Formula; Symmetry; Case; Functional; Work function φ [eV]
(11-20)-oriented hexagonal Hf4InC2Sb surface; P-6m2, No. 187; slab thickness = 6.7 Å; GGA-PBEsol; 3.7
(110)-oriented tetragonal CaLa5 surface; P4/mmm, No. 123; slab thickness = 7.7 Å; HSE; 2.8
(110)-oriented tetragonal ZrNbMn2 surface; P4/mmm, No. 123; slab thickness = 8.7 Å; optPBE-vdW; 4.4
(10-10)-oriented hexagonal Ca2Cu3Ga surface; P6_3/mmc, No. 194; slab thickness = 4.6 Å; GGA-PBEsol; 2.7